formula & symmetry & experiment & method & result \\
\hline
hafnium germanate (HfGeO$_4$) & R-3m & - & r²SCAN & density 8.848 g/cm³; mean distance to the nearest neighbour 2.100 Å; lattice constant a 3.431 Å; lattice constant c 17.40 Å; mean distance from the Ge site to its 8 nearest neighbours 2.091 Å \\
antimony trifluoride (SbF$_3$) & Fm-3m & SbF3 (orthorhombic, Ama2): density 4.379 g/cm³ (294 K) & PBE & density 6.492 g/cm³; mean distance to the nearest neighbour 2.458 Å; lattice constant a 5.676 Å; mean distance from the Sb site to its 8 nearest neighbours 2.458 Å \\
PbGeO$_2$ & P4/nmm & - & rVV10 & density 7.231 g/cm³; mean distance to the nearest neighbour 2.239 Å; lattice constant a 3.868 Å; lattice constant c 9.573 Å; mean distance from the Pb site to its 4 nearest neighbours 2.317 Å \\
BaTaO$_3$ & Pm-3m & - & PBEsol & density 8.935 g/cm³; mean distance to the nearest neighbour 2.211 Å; lattice constant a 4.083 Å; mean distance from the Ta site to its 6 nearest neighbours 2.042 Å \\